PBEsol gives Sc<sub>3</sub>RuGa<sub>2</sub>Al<sub>3</sub>(10-10) surface in P-62m (17.2 Å film) a density of states within about 0.2 eV of the Fermi level of 0.675 states/eV per atom.
HSE06 gives the (11-20) surface of MgPb2S2Se in P3m1 (8.1 Å film) a mean distance to the nearest neighbour of 2.616 Å, a distance between the film's outermost nuclei of 6.832 Å and a shortest distance between two atoms of 2.440 Å.
PBEsol gives La2Sc in R32 a density of states within about 0.4 eV of the Fermi level of 1.600 states/eV per atom.
PBEsol gives a (100)-oriented surface of dicalcium plumbide (Ca<sub>2</sub>Pb) in Pnma (7.4 Å film) an electron affinity of 2.74 eV.